Calculated properties

silicon carbide in F-43m, cubic, N_C at the (111) CTB, a rotation twin, charge +1 | r²SCAN (remark: not checked against measurements) | dopant segregation energy at the site closest to the fault plane, taken from the side of the polar fault with the lower dopant energy, negative values meaning segregation is favored: 0.037 eV | dopant segregation energy at the most favorable site near the fault, taken from the side of the polar fault with the lower dopant energy, negative values meaning segregation is favored: 0.012 eV
(110) face of bare tungsten, ordered monolayer of the phosphonic acid C4H11O3P (R-PO(OH)2 → RPO3* + H2, R = butyl) | r²SCAN+rVV10 on rev-vdW-DF2 geometries (remark: this kind of calculation missed its lab check) | most favourable monolayer density in terms of energy per molecule (of 3.54, 4.04 and 4.72): 4.72 molecules/nm²
isolated neutral Ni–Nb atom pair, lowest electronic state found, head-on collision, by centre-of-mass energy | scalar-relativistic MP2 (remark: not checked against measurements) | closest-approach distance at 1000 eV: 0.601 Å | closest-approach distance at 3000 eV: 0.4215 Å
amorphous indium gallium zinc oxide with an atomic ratio of In:Ga:Zn = 2:2:1, O atom (bonded to 3 In and 1 Zn; 3.22 Å from the defect) at interstitial H (charge +1; as a hydroxyl; nearest metals Zn at 2.5 Å, Zn at 2.6 Å, Ga at 2.7 Å, In at 2.7 Å and In at 2.9 Å) | r²SCAN (remark: such values missed their lab check; a learned potential made the glass) | ¹⁷O quadrupole coupling C_Q (eQV_zz/h): 2.64 MHz | quadrupolar asymmetry parameter ηQ: 0.65
the reaction SiCl3F* → SiCl2F* + Cl* on Si-terminated CoSi2(111) | harmonic transition-state theory on RPBE//rev-vdW-DF2 (remark: the reactant is unbound in this method, so this means little) | log10(k1/s⁻¹), forward step, T = 200 °C: -1.9 | log10(k1/s⁻¹), forward step, T = 300 °C: 0.6 | log10(k1/s⁻¹), forward step, T = 400 °C: 2.3
alpha-aluminum oxide, Al-site Si (SiAl), charge +1, no free-carrier scattering, 1e20 defects/cm³, averaged over directions | r²SCAN + T-matrix and Boltzmann transport (remark: this method missed its lab check on dopants that give free carriers; the defect's scattering is probably a little low) | decrease in the lattice contribution to the thermal conductivity at 300 K: 3.7 % | defect-induced thermal resistivity at 300 K: 0.98 m K/kW
oxygen transfer from adsorbed CO2 to the Si-terminated (10-11) surface of hexagonal MoSi2 to form adsorbed CO | harmonic transition-state theory on rev-vdW-DF2 (remark: this method missed its lab check on barriers) | log10(k1/s⁻¹), forward step, T = 200 °C: 10.1 | log10(k1/s⁻¹), forward step, T = 300 °C: 10.9 | log10(k1/s⁻¹), forward step, T = 400 °C: 11.4 | log10 of the reverse rate coefficient in s⁻¹ per surface site at 300 °C, for unit coverages of the reacting species: 0.7 | log₁₀ of the surface reaction probability per collision from the gas phase at 300 °C: -0.8
isolated neutral Kr–Cd atom pair, lowest electronic state found | scalar-relativistic r²SCAN | HOMO energy at 2.2 Å: -4.48 eV | HOMO energy at 2.4 Å: -4.76 eV | HOMO energy at 2.6 Å: -5.02 eV | HOMO energy at 2.8 Å: -5.24 eV | HOMO energy at 3 Å: -5.42 eV | HOMO energy at 3.25 Å: -5.58 eV
NH2/NH-terminated amorphous Si3N4 (4.3 NH2/nm², 4.3 NH/nm²), benzoic acid adsorbed, 1.16 nm² cell, gas at 10 Pa | transition-state theory on rev-vdW-DF2//r²SCAN+rVV10 (remark: not checked against measurements; one patch of a glass that a learned potential made; the slab has a lower form) | log10 of the equilibrium fractional coverage by the intact molecule at 250 °C, ignoring reactions: -3.9
polar orthorhombic (Pca21) ZrO2 with Al on 6.25% of the cation sites and compensating vacancies on 1.56% of the O sites, (001) film at +2% biaxial strain, one quasi-random Zr30Al2O63 cell | r²SCAN+rVV10 (remark: the polar phase is strongly distorted) | average Bader charge of Al: 2.59 e | average Bader charge of Zr: 2.69 e | average Bader charge of O: -1.36 e
ScF3(100) (6-fold coordinated site), reaction Sc(acac)* + F* + Sn(acac)2(g) → Sc(acac)2* + SnF(acac)(g) at a top Sc atom (originally bonded to 6 F), 1.62 nm² cell | r²SCAN+rVV10 (remark: not checked against measurements; a state may be metastable; crowded by its periodic images) | energy change on ligand uptake: -0.13 eV
α-quartz SiO2(0001) with 9.7 geminal silanols per nm², etch step (*O)Si(OH)3 + H2O(g) + NH3(g) → *OH + NH3(g) + Si(OH)4(g) (H2O breaking the last Si-O back bond, with NH3 as the proton's relay; once the site has reacted with 1 H2O), 1.44 nm² cell | HSE06-D3(BJ)//r²SCAN+rVV10 with a ωB97M-V cluster correction (remark: r2SCAN+rVV10 missed its lab check on barriers) | activation barrier relative to the adsorbed reactants: 0.93 eV | energy of the transition state with respect to the infinitely separated reactants: -0.20 eV